Cl2 F4 Hf1 K2 (C2/m, No. 12) was studied in DFT (PBEsol), where its bulk elastic modulus equals 17 GPa.
Cd1 Pt1 W1 (P4/nmm, No. 129) was studied in DFT (PBEsol), where its average volume per atom equals 16.6 Å^3/atom.
Within HISS, Ca3 Cd1 (Pm-3m, No. 221) is found to have a near-Fermi-level density of states (DOS, window half-width ≈ 0.2 eV) of 0.719 states/eV per atom.
Ni4N (Pm-3m) (-2.4% biaxial strain in the (001) plane, other dimensions held) was studied in optB86b-vdW+SOC, where its total magnetic moment per atom equals 0.22 Bohr magnetons per atom.
Within r2SCAN+rVV10, Cu2 In1 (C2/c, No. 15) is found to have a near-Fermi-level density of states (DOS, window half-width ≈ 0.4 eV) of 0.268 states/eV per atom.
Within DFT (r2SCAN), Ba4 Ge1 O12 Si3 (P1, No. 1) is found to have a hole effective mass (harmonic mean over directions) of 4.042 mₑ, an arithmetic mean of the Voigt and Reuss shear moduli of 29.74 GPa, an isotropic Young's modulus in the Voigt–Reuss–Hill (VRH) scheme of 76.52 GPa, a maximum phonon frequency at Γ (simulation cell) of 1021 1/cm, an alloy formation enthalpy from the P212121 parent compounds BaSiO3 and BaGeO3 of 2.003 meV per atom and a Poisson's ratio νH in the Hill approximation of 0.287.
Al4 N1 P3 (Amm2, No. 38) ((001) biaxial strain, ε = +1.5%) was studied in PET-OMAD-S (machine-learned potential), where its average volume per atom equals 17.7 Å^3/atom.
In5N2PAs2 (R3m) (+2.4% biaxial strain in the (0001) plane) was studied in r2SCAN+SOC, where its near-Fermi-level density of states (DOS, window half-width ≈ 0.2 eV) equals 0.072 states/eV per atom.
Cu4 Pt1 (I4/m, No. 87) was studied in r2SCAN+SOC (remark: doubtful: it includes the strain energy of another functional's geometry), where its formation energy from the elements equals -0.10 eV per atom.
Within r2SCAN+D4, Cd3 Hg2 Mg1 Te6 (P3m1, No. 156) (+3.6% strain along the [1-100] axis, no transverse cell relaxation) is found to have a calculated band-gap energy of 0.33 eV.
Within N12-SX, Ge1 H2 Rb1 (C2, No. 5) is found to have an average volume per atom of 24.7 Å^3/atom.
Within DFT (r2SCAN), L12-ordered Ni3Co (remark: doubtful) is found to have a density of 9.192 g/cm³.
IrBiS (P213) was studied in DFT (r2SCAN), where its wavenumber of the lowest-lying optical phonon at the Brillouin zone centre (negative if imaginary) equals 85.18 1/cm, its average high-frequency dielectric constant equals 19.40, its zero-frequency electronic refractive index (directional average) equals 4.405 and its ne − no equals 0.000.
Within DFT (r2SCAN), Al1 In2 La1 Zn1 (I4mm, No. 107) is found to have an ab-plane electron-phonon resistivity at 300 K of 16.20 μΩ-cm, a ρph(300 K) along c of 43.00 μΩ-cm, an electron-phonon coupling strength λ of 0.209 and an electronic mean free path ℓ at 300 K of 15.62 nm.
Within GW (G0W0 from HSE06), As1 Ga1 S1 Si1 (P3m1, No. 156) is found to have a calculated band-gap energy of 1.98 eV.
Within PBEsol+DMFT, Co2 Pt1 Ti3 (P4/mmm, No. 123) is found to have a calculated band-gap energy of 0.00 eV.